[optB86b-vdW] Ba₃Lu₄O₉ (R3, #146) (remark: doubtful: it includes the strain energy of another functional's geometry): ΔHf = -3.46 eV atom⁻¹
[GGA-PBEsol] ordered Ba₀.₅Sr₁.₅MgP₂ (Cm, #8): orientationally averaged electronic relative permittivity εr,∞ = 8.356, long-wavelength index of refraction (isotropic average) = 2.891
[r2SCAN+rVV10+SOC] Ag₂YInI₆ (R3, #146): theoretical E_gap = 2.09 eV
[SCAN+rVV10] FeCo2Ga (Fm-3m), +0.75% uniaxial strain along [111]: N(E) within ~0.2 eV of EF = 0.328 states/eV per atom, mean Fermi speed = 5.503 10⁵ m/s, spin polarization near EF = 18.35 %, largest atomic spin magnetic moment = 2.881 μB, energy relative to the unstrained structure = 0.691 meV/atom, axial stress under uniaxial loading (tensile positive) = 2.655 GPa